[r²SCAN+rVV10] polar Pca2_1 Hf0.5Zr0.5O2(001) slab between the (110) faces of two molybdenum electrodes shorted together, 8 cation planes thick, ordered alloy, bcc Mo strained to fit the film, abrupt single-domain model, polarization counted from cubic fluorite, with 1/2 O added and 1/2 H added for each outermost cation at its top interface, polarized toward the top interface, at the interface that the polarization points toward (remark: not checked against measurements): distance from the film's outermost cations to the electrode's first plane = 2.70 Å, buckling of the electrode's first plane = 0.44 Å, Bader charge of the nearer half of the electrode = 5.06 e/nm², mean Bader charge of the film's outermost H = -0.51 e, mean Bader charge of the film's outermost O = -1.25 e, greatest height of the film's H beyond its outermost cations = 1.52 Å